Simulation summary

compound & symmetry & case & experimental value & method & remark & result \\
\hline
ordered Ga$_{0.8}$Al$_{0.2}$Sb & R3m & - & - & PET-OMAD-S+D3(BJ) (machine-learned potential) & without LO-TO splitting & highest zone-center phonon 332 cm⁻¹ \\
rutile vanadium(IV) oxide (100) & - & 4.5 Å thin film & - & DFT (PBEsol) & - & mean distance to the nearest neighbour 1.790 Å; distance between the film's outermost nuclei 4.146 Å; shortest distance between two atoms 1.787 Å \\
Sc$_2$InN$_3$ (001) & Immm & 19.2 Å thin film & - & PET-MAD-S 1.6 (machine-learned potential) & - & surface energy 2.9 J/m² \\
CaZn3F8 & Pm-3m & - & - & r2SCAN meta-GGA & - & density 4.855 g/cm³; mean distance to the nearest neighbour 2.195 Å; lattice constant a 5.101 Å; mean distance from Ca to its 8 nearest neighbours 2.276 Å; mean distance from Zn to its 8 nearest neighbours 2.187 Å \\
NiPd3 & Pm-3m & - & - & DFT (PBE) & - & density of states within about 0.4 eV of the Fermi level 1.504 states/eV per atom; spin polarisation near the Fermi level -43.42 %; largest spin moment on one atom 0.825 μB \\
WSiGe (010) & Cmmm & 15.9 Å thin film & - & r2SCAN meta-GGA & - & density of states within about 0.2 eV of the Fermi level 0.294 states/eV per atom \\
zinc-blende tin monocarbide (110) & - & film thickness: 8.9 Å, termination: H & - & WC & - & electron affinity 2.7 eV \\
ordered Zr$_{0.5}$Ti$_{0.5}$O$_2$ (001) & P2/c & 10.2 Å thin film & - & DFT (PBE) & - & surface energy 1.0 J/m² \\
AlN & F-43m & (110) surface, 9.3 Å film & - & PBEsol+D3 & doubtful: it includes the strain energy of another functional's geometry & surface energy 2.8 J/m² \\
PtHg$_4$ & Im-3m & Mg substituting for Hg, 5% Mg substitution & - & r2SCAN meta-GGA & - & density of states within about 0.4 eV of the Fermi level 0.181 states/eV per atom \\
β-Si3N4 & P63/m & - & Si3N4 (amorphous): band gap 5.0 eV (stoichiometric) & DFT (PBEsol) & - & theoretical band gap 4.1 eV \\
Zn$_2$NCl (010) & Pna2$_1$ & 10.9 Å thin film & - & PBE+D3 & doubtful: it includes the strain energy of another functional's geometry & surface energy 0.9 J/m² \\